Simulation summary

At the PET-OMat-S (machine-learned potential) level, Cd₄Al₂Sr₃ (space group No. 12) shows a minimum optical phonon frequency ω_min at the Γ point (imaginary modes negative) of 43.01 cm-1.
At the GGA-PBEsol level, Sc4AsTe4 (space group C2/m) shows a minimum optical phonon frequency ω_min at the Γ point (imaginary modes negative) of 65.99 cm-1.